First-principles data

| formula | symmetry | system | method | remark | electron band mass [m0] |
|---|---|---|---|---|---|
| BaRaSe2 | Pmmm, No. 47 | 3/3 SL | DFT (r2SCAN) | doubtful | 0.43 |
| BiAsS3 | Pmn21, No. 31 | - | rVV10 | - | 0.44 |
| NaBaBi | F-43m, No. 216 | - | PBEsol+D3(BJ) | - | 0.16 |
| Ag2GaBSe4 | I-4, No. 82 | - | r²SCAN+D3(BJ) | - | 0.13 |
| CdZn3S2Se2 | Pm, No. 6 | - | DFT (r2SCAN) | - | 0.15 |
| Ba2CaGeTe4 | P2/m | - | rSCAN | doubtful | 0.43 |
| Ag2CaSnCl6 | R3, No. 146 | - | DFT (LDA) | - | 1.86 |
| BaPdH2 | R-3m, No. 166 | - | rSCAN | - | 0.32 |
| AgBS2 | I-42d, No. 122 | - | LAK | - | 0.41 |
| Pb4SnTe5 | Immm | - | hybrid DFT (HSE06) | doubtful | 0.14 |
| Ge3SeTe2 | P3m1, No. 156 | - | GLLB-SC | - | 0.28 |
| CaBePH | P3m1, No. 156 | - | TASK | - | 0.50 |